First-principles data

## α-cristobalite SiO2(101) with 4.9 single silanols per nm², etch step (*O)SiF3 + HBr(g) → *OH + SiBrF3(g) (HBr breaking the last Si-O back bond; once the site has reacted with 2 HF), 1.63 nm² cell
RPBE//r2SCAN+rVV10 results
remark: r2SCAN+rVV10 missed its lab check on barriers; a higher saddle may lie on the way; the saddle covers only a later part of the step
activation energy from the adsorbed state: 1.23 eV

## Cl-terminated Ge(001)-(2×1) except at the reaction site, reaction BCl3(g) → BCl2* + Cl* (dissociative adsorption) at the two atoms of one dimer (bare Ge and bare Ge), 2.56 nm² cell
rev-vdW-DF2//r2SCAN+rVV10 results
remark: r2SCAN+rVV10 missed its lab check on barriers; a barrierless path may exist
activation energy from the adsorbed state: 0.19 eV
transition state energy with respect to the isolated reactants: -0.30 eV
backward reaction barrier: 0.51 eV
energetic span of the reaction path (largest rise from any state to a later one): 0.19 eV